Simulation summary

transition state of the gas-phase ligand exchange SiH3N(CH3)2 + In(CH3)3 → SiH2(CH3)(N(CH3)2) + InH(CH3)2, singlet path by ωB97X-D3(BJ) -> length of the forming In–H bond 1.91 Å, MBO(In···H) for the bond being formed 0.31
bare rutile TiO2(110), C atom (in C5HF6O2; bonded to O and 2 C; one of 2 alike) of reacted hexafluoroacetylacetone (enol) (split into C5HF6O2 (on Ti) and H (on O)), coverage 0.87 per nm² by r²SCAN on r²SCAN+rVV10 geometries (remark: other products may be lower) -> Bader effective charge of carbon in the ground state 0.86 e, Bader charge of C with the core hole (hole charge included) -0.25 e, adsorbate Bader electron gain in the core-hole state (overstates charge transfer) 0.24
hafnium disulfide [P-3m1], cleavage along the (0001) plane, 1T polytype, cut between atomic planes 3.00 Å apart, with S outermost on both sides by rev-vdW-DF2 on rescaled r²SCAN+rVV10 geometries (remark: not checked against measurements) -> relaxed work of separation W_sep in the 1×1 surface cell (both surfaces combined) 0.321 J/m², unrelaxed cleavage energy (total for both faces) 0.321 J/m², maximum cohesive stress σ_max for rigid separation, estimated at the r2SCAN+rVV10 peak position 1.60 GPa
OH-terminated α-cristobalite SiO2(101) bearing 4.9 single Si–OH groups per square nanometer, O atom (in C4H11HfO2; bonded to C and Hf; one of 2 alike) of the adsorbed product of the step O-Hf(OEt)3* → O-HfH(OEt)2* + MeCH=O (earlier: Hf(OEt)4 monomer binds at O-H and loses OEt as EtOH), coverage 0.61 per nm² by PBEsol ΔSCF on r²SCAN+rVV10 geometries (remark: its lab check passed, but had no case like this; the product may have lower forms) -> EB(O 1s) (adsorbate-free surface E_vac = 0, calibrated to one experimental line) 536.97 eV, O 1s chemical shift referenced to the substrate's own O 1s line -0.97 eV
As dangling-bond defect (two Ga back bonds) in the near-interface region of the Al2O3/GaAs(001) stack with As-terminated GaAs, 0.7 Å into the GaAs from interface 1, the upper As-terminated (001) face of GaAs against Al2O3, total charge 0, reaction: As-H + H′2 → As-H′ + HH′ by r²SCAN+rVV10 (remark: one path at one site in one model; an end point may not be fully relaxed; more than one step, with one saddle converged; not checked against measurements) -> TS energy vs. isolated neutral passivated site + H2(g) 1.31 eV
reaction Rh(C2H4)2(Cp)* → Rh(cyclo[CCHCHCHCH])(C2H4)2* + H* on Rh(211) precovered with 7.3 CO per nm², 1.78 nm² cell by harmonic transition-state theory on optB88-vdW//rev-vdW-DF2 (remark: the same calculation in rev-vdW-DF2 missed its lab check on clean surfaces' barriers; an adsorbate's ring lies on the surface, and has nearly left its metal; an adsorbed state may be short-lived; may be too fast, as any rise to the separated fragments isn't counted) -> 200 °C forward rate constant, log10(k/s⁻¹) 8.6, 300 °C forward rate constant, log10(k/s⁻¹) 9.5, 400 °C forward rate constant, log10(k/s⁻¹) 10.1
hydroxylated (0001) surface of wurtzite-type ZnO, bearing 5.6 bridging OH groups per square nanometre, reaction OH* + H2S → SH* + H2O (surface group's replacement), 1.08 nm² cell by HSE06-D3(BJ)//r²SCAN+rVV10 (remark: not checked against measurements; other bonds change too; the polar slab has an unscreened field; the product isn't quite the equation's) -> reaction energy ΔE, separated reactants → separated products -1.08 eV, ΔE_des of the gaseous product 0.91 eV
the reaction Al(N(CH3)2)3* → Al(N(CH3)2)2* + N(CH3)2* on Al/Ni-terminated NiAl(110) precovered with 8.5 CO per nm², 1.64 nm² cell by harmonic transition-state theory on RPBE//rev-vdW-DF2 (remark: the surface itself rearranges; may be too fast, as any rise to the separated fragments isn't counted; the reactant is unbound in this method, so this means little) -> 200 °C forward rate constant, log10(k/s⁻¹) -14.2, 300 °C forward rate constant, log10(k/s⁻¹) -10.0, 400 °C forward rate constant, log10(k/s⁻¹) -7.0
amorphous In-Ga-Zn-O (In:Ga:Zn = 1:3:2), O atom (bonded to 1 Ga and 2 Zn; 3.98 Å from the defect) at an O vacancy (charge 0; the missing O was bonded to 2 Ga and 1 Zn; nearest metals Ga at 1.5 Å, Ga at 1.6 Å, Zn at 1.9 Å, Ga at 3.5 Å and Zn at 3.5 Å) by DFT-r2SCAN (remark: such values missed their lab check; a learned potential made the glass) -> C_Q (e²qQ/h) of ¹⁷O -3.01 MHz, asymmetry parameter of the nuclear quadrupole interaction 0.27
the gas-phase dissociation Sb(tBu)Cl2 → Sb(tBu)Cl + Cl by ωB97M-V//ωB97X-D3(BJ) (remark: not checked against measurements) -> bond dissociation energy at 0 K 3.49 eV
monoclinic zirconia, vanadium incorporated on the Zr sublattice, net spin 1 μB at charge 0 and 2 μB at charge -1 by DFT-HSE06 (remark: such energies were too low in their lab check) -> vertical emission energy for recombination of a conduction band electron with the defect in charge state 0 1.32 eV, vertical absorption energy for exciting an electron from the defect at charge -1 to the conduction band 3.91 eV
near-interface Ge vacancy in GeO2/Ge(001), 0.1 Å into the amorphous GeO2 from interface 2, at a site bonded to 1 Ge + 3 O by TASK (remark: one site in one model; includes a wider rearrangement of the stack; the carrier is trapped on other atoms nearby; not converged with the cell's size; the same calculation in HSE06 missed its lab check) -> effective correlation energy U_eff at charge state +1 -0.96 eV
zinc-blende SiGe [F-43m], interstitial vanadium (V, which isn't a vacancy), an ordered alloy, charge +1, spin 2, about Td symmetry, nucleus: Ge with 4 Si at 2.38 to 2.40 Å, 4.89 Å from the atom with the most spin, mean of 4 alike by DD-PBE0 on HSE06 geometries (remark: the ground state is unsure; a mean over unlike nuclei or directions) -> spin density integrated over the atom's Voronoi cell 0.017 electrons
ferroelectric Pca2_1 Hf0.5Zr0.5O2(001) film sandwiched between O-terminated IrO2(100) electrodes under short-circuit conditions, 8 cation planes thick, ordered alloy, rutile IrO2 strained to fit the film, abrupt single-domain model, polarization counted from cubic fluorite, with 1 O added for each outermost cation at its top interface, polarized toward the top interface by PBEsol with a finer k-mesh on r²SCAN+rVV10 geometries (remark: not checked against measurements; the reference film became distorted at an interface; includes any change in the interface's reconstruction) -> uncorrected oxygen incorporation energy at the stoichiometric interface with respect to O2 at 0 K -0.34 eV per O added
cubic indium oxide, Mg incorporated on the In sublattice, on the In site with 6 O neighbours at a mean 2.19 Å, net spin 1 μB at charge 0 and 0 μB at charge -1, in a metastable form at charge -1 by DD-r²SCAN (remark: the same atoms are lower as another defect; such values missed their lab check) -> vertical emission energy for recombination of a conduction band electron with the defect in charge state 0 0.75 eV
N/Mo(110) at a coverage of 3.6 atoms/nm², recoil ejection of MoN from the surface, kick along the outward normal to the group MoN as a whole with ligands that it shared with its neighbours, which has 10 Mo-Mo and 2 N-Mo bonds to the surface and whose Mo lies 1.08 Å below the highest atom, 0.84 nm² cell at 0 K, one trajectory after a recoil of 10.93 eV, the departing fragment being the kicked atoms with any ligands that hung on them, less any that have broken away by r²SCAN molecular dynamics -> elevation gain of the departing fragment at 134.97 fs 3.53 Å, elevation gain of the departing fragment at 199.18 fs 4.01 Å, elevation gain of the departing fragment at 232.86 fs 4.76 Å
amorphous form of AlF3, reaction Al* + 3 F* + NH3(g) → Al vacancy + AlF3(NH3)(g) at a top Al atom (originally bonded to 5 F), 1.39 nm² cell by HSE06-D3(BJ)//r²SCAN+rVV10 (remark: not checked against measurements; one site of one small amorphous model) -> net reaction energy per atom removed 2.11 eV
ZB GaN containing 8.33% lithium and 16.7% silicon (cation basis), stress-free, one quasi-random Ga36Si8Li4N48 cell by DFT (LDA) (remark: the same calculation in HSE06 missed its lab check) -> calculated band gap (counting any defect levels) 0.8 eV
a 3-atom Au cluster on bare CoSi2(111), ending in a Si-Co-Si trilayer, lowest form found, unreacted with the surface by r²SCAN+rVV10 (remark: this method missed its lab check) -> per-atom dissociation energy of the supported cluster into isolated adatoms -0.35 eV, E_detach (one atom to an isolated adatom) -0.37 eV, per-atom energy with the bulk metal as zero 0.01 eV, average energy per atom needed to remove all atoms of the cluster from the surface to vacuum as free atoms 3.81 eV
the reaction SiH2Br* → SiH2* + Br* on Si-terminated Mo5Si3(110) by RPBE//rev-vdW-DF2 (remark: not checked against measurements) -> reaction energy E_rxn, non-interacting separate adsorbates -0.12 eV
6-atom Au nanocluster on the CH3-capped Si(111) surface, one CH3 per top Si atom, lowest form found, unreacted with the surface by HSE06+D3(BJ)//r²SCAN+rVV10 (remark: the same calculation in r2SCAN+rVV10 missed its lab check; may include a change of the surface itself; an atom lies within the surface; includes the cost of raising sunken adatoms to the surface; the intact adatom is only metastable; rests on an intact structure that is metastable against reacting with the surface) -> per-atom dissociation energy of the supported cluster into isolated adatoms 1.64 eV
single H atom on NiSi(111) (Ni/Si termination) with 2.6 preadsorbed PF3 per nm², 1.16 nm² cell by r²SCAN+rVV10//rev-vdW-DF2 (remark: the same calculation in rev-vdW-DF2 missed its lab check on clean surfaces) -> H2(g)-referenced formation energy -0.91 eV, ΔΔE_ads vs. clean surface (positive = weaker binding) -0.17 eV
gas-phase dissociative electron attachment e⁻ + LaCp2Br → LaCpBr + Cp⁻ by PBE0-D3(BJ)//ωB97X-D3(BJ) (remark: not checked against measurements) -> thermochemical threshold Eth(0 K) 2.55 eV
diamond (carbon), native C interstitial, charge -1, D2 but nearly D2d symmetry, atom: the defect's C, with 3 C as neighbours by DFT-r2SCAN -> Einstein frequency along the stiffest axis (all other atoms fixed) 1514 cm-1, Einstein wavenumber along the intermediate principal axis (all other atoms fixed) 1294 cm-1, ν̃_E (softest axis, all other atoms fixed) 414 cm-1